orthorhombic Fr4AgBr3 (francium silver bromide) [Cmmm, orthorhombic] | TASK (remark: doubtful) | directional harmonic mean hole mass ⟨1/m_h*⟩⁻¹: 2.674 m0
montroydite (HgO) [Pnma], -2.4% uniaxial strain along [010] | r²SCAN+D4 | directional harmonic mean hole mass ⟨1/m_h*⟩⁻¹: 1.238 m0 | median energy of optical excitations: 5.710 eV | E_strained − E_unstrained: 1.760 meV per atom | uniaxial stress (tension positive): -1.216 GPa